First-principles data

dicalcium silicate (space group I4/mmm, no. 139), under 16 GPa by HSE06 -> calculated minimum direct energy gap 6.997 eV, G$_{VRH}$ 134.2 GPa, VRH Young's modulus 339.0 GPa, elastic constant C$_{11}$ 399.2 GPa, elastic constant C$_{12}$ 144.6 GPa, elastic constant C$_{13}$ 155.0 GPa; vs expt.: Ca2SiO4 (phase not stated) at ambient pressure: Young's modulus 140 GPa
GeSc$_{2}$S$_{2}$Te$_{2}$ (space group Pmm2, no. 25) by r2SCAN -> formation energy per atom -1.16 eV/atom
GeBi$_{2}$Te$_{4}$ (space group R$\bar{3}$m, no. 166), uniaxial [11$\bar{2}$0] strain of -3.6%, laterally clamped by r2SCAN+rVV10 -> calculated minimum direct energy gap 0.598 eV; vs expt.: unstrained GeBi2Te4 (R-3m): band gap 0.2 eV (0 K)
As$_{4}$Te$_{3}$ (space group R$\bar{3}$m, no. 166) by r2SCAN -> elastic constant C$_{33}$ 22.90 GPa, elastic constant C$_{44}$ 26.06 GPa, Poisson's ratio from the Hill-averaged bulk and shear moduli 0.228, polycrystalline longitudinal sound velocity 3.192 km/s, v$_{t}$ (polycrystal) 1.895 km/s, Debye temperature Θ$_{D}$ from the average sound velocity 209.3 K
Hf$_{3}$InP (space group Cmcm, no. 63) by r2SCAN -> longest Hf–neighbour distance in the first coordination sphere 2.503 Å
SrTiN$_{2}$O$_{8}$ (space group C2/c, no. 15) by HSE06 -> calculated bandgap energy 3.77 eV
ScCuF$_{6}$ (space group R$\bar{3}$m, no. 166) by PBEsol -> calculated density 4.532 g/cm³, mean distance to the closest neighbouring atom 1.929 Å, cell length a 6.524 Å, c 6.635 Å, ⟨d$_{NN}$⟩ (Sc site, 12-fold coordination) 2.443 Å
C$_{6}$H$_{10}$O$_{3}$ (space group P3$_{2}$, no. 145), under 4 GPa by DD-r2SCANH -> calculated bandgap energy 8.39 eV
CoRh$_{6}$Ni (space group I4/mmm, no. 139) by PET-OMat-S (machine-learned potential) -> Debye temperature Θ$_{D}$ from the average sound velocity 451.8 K
Mn$_{2}$FePd$_{9}$ (space group P$\bar{3}$m1, no. 164) by HISS -> electronic density of states near the Fermi level (within about 0.4 eV) 0.420 states/eV per atom, spin polarisation near the Fermi level -52.54 %, largest single-site spin moment (m$_{max}$) 4.535 μ_B
Ca3N2 (space group P63/mmc) by r2SCAN -> calculated minimum direct energy gap 1.802 eV; vs expt.: Ca3N2 (α, anti-bixbyite, Ia-3): band gap 1.55 eV
Ca2LaYAl4Si4 (space group C2/m) by r2SCAN -> formation energy per atom -0.53 eV/atom